formula & system & theory & remark & quadrupole coupling C_Q of ¹⁷O [MHz] & field-gradient asymmetry η \\
\hline
a-InGaZnO (In:Ga:Zn = 1:4:1) & O atom (bonded to 2 Ga and 1 Zn; 2.83 Å from the defect) at an O vacancy (charge 0; the missing O was bonded to 2 Ga and 1 Zn; nearest metals Ga at 1.5 Å, Ga at 1.6 Å, Zn at 2.2 Å, Zn at 3.6 Å and Zn at 3.6 Å) & r²SCAN & such values missed their lab check; a learned potential made the glass & 4.66 & 0.40 \\